Within r²SCAN ΔSCF on r²SCAN+rVV10 geometries, a C atom (bonded to 3 H and C; one of 2 alike) of intact adsorbed HNEt2 on hydroxylated monoclinic HfO2 (-111) facet with 2.3 terminal OH and 2.3 μ-OH groups per nm² (surface coverage 0.76 nm⁻²) (remark: its lab check passed, but had no case like this) is found to have a C 1s binding energy (referenced to the vacuum level of the adsorbate-free surface, calibrated to one measured line) of 289.68 eV.

Within r²SCAN ΔSCF on r²SCAN+rVV10 geometries, a C atom (in C10H10LaO3; bonded to H and 2 C; C-C 1.38 to 1.49 Å) of the adsorbed product of the step O-La(C5H5)2* + O3 → O-La(C5H5)(C5H5O3)* (earlier: LaCp3 binds at O-H and loses Cp as CpH) on α-cristobalite SiO2(101) with 4.9 single silanols per nm² (coverage 0.61 per nm²) (remark: its lab check passed, but had no case like this; the product may have lower forms; less sure, as electrons probably drifted into a level that the hole pulls down) is found to have a C 1s binding energy (referenced to the vacuum level of the adsorbate-free surface, calibrated to one measured line) of 288.62 eV.

Within PBEsol ΔSCF on r²SCAN+rVV10 geometries, a C atom (bonded to H, 2 C and Pt, and to Al of the surface) of intact adsorbed Pt(MeCp)Me3 on a-Al2O3 (7.2 F/nm²) (surface coverage 0.90 nm⁻²) (remark: its lab check passed, but had no case like this; one small patch, and a learned potential made the glass; the surface is metastable, as it has a lower form) is found to have a C 1s binding energy (referenced to the vacuum level of the adsorbate-free surface, calibrated to one measured line) of 290.84 eV.